RbBiZn2Br8 (space group R-3) by r²SCAN+rVV10 => theoretical least direct gap with spin-orbit coupling 2.10 eV
LiBi4Nb3O14 (space group C2/c) by DFT (r2SCAN) => theoretical least direct gap with spin-orbit coupling 3.07 eV; vs expt.: band gap 3.0 eV
ZnIn2SnCl6 (space group P1) by r²SCAN+rVV10 => theoretical least direct gap with spin-orbit coupling 2.63 eV
Li3BiBr6 (space group C2) by r²SCAN+rVV10 => theoretical least direct gap with spin-orbit coupling 2.77 eV
ThRhBi (space group F-43m) by r²SCAN+rVV10 => theoretical least direct gap with spin-orbit coupling 0.70 eV
CsI5 (space group Cmcm) by r²SCAN+rVV10 => theoretical least direct gap with spin-orbit coupling 1.25 eV
Sn3B3O7F (space group Pna21) by DFT (r2SCAN) => theoretical least direct gap with spin-orbit coupling 3.44 eV
KCdSnBr5 (space group C2/c) by r²SCAN+rVV10 => theoretical least direct gap with spin-orbit coupling 2.65 eV
TlGaCl5 (space group P-1) by r²SCAN+rVV10 => theoretical least direct gap with spin-orbit coupling 2.54 eV
Rb3TlTh2Se6 (space group C2/m) by r²SCAN+rVV10 => theoretical least direct gap with spin-orbit coupling 1.79 eV
K2Cd2SnTe4 (space group C2/m) by r²SCAN+rVV10 => theoretical least direct gap with spin-orbit coupling 1.35 eV
Li2PbCeBr8 (space group P-1) by r²SCAN+rVV10 => theoretical least direct gap with spin-orbit coupling 0.74 eV
Ca5Au2N4 (space group P4/ncc) by DFT (r2SCAN) => theoretical least direct gap with spin-orbit coupling 0.50 eV
C2H5F6N2Sb (space group P21/c) by r²SCAN+rVV10 => theoretical least direct gap with spin-orbit coupling 5.94 eV
C13H13F2IN2 (space group P-1) by r²SCAN+rVV10 => theoretical least direct gap with spin-orbit coupling 3.39 eV
Ra3CdGe2O8 (space group P-3m1) by DFT (r2SCAN) => theoretical least direct gap with spin-orbit coupling 3.50 eV